ZnFeO2 (P4/mmm, No. 123)
functional: LDA
DOS within ~0.2 eV of E_F: 0.520 states/eV per atom
average v_F: 3.673 10⁵ m/s
spin polarization near E_F: -58.68 %
largest atomic spin magnetic moment: 2.447 μ_B

Mn2NiCuSb2 (R3m, No. 160)
functional: LDA
DOS within ~0.2 eV of E_F: 0.475 states/eV per atom
spin polarization near E_F: -15.43 %
largest atomic spin magnetic moment: 3.653 μ_B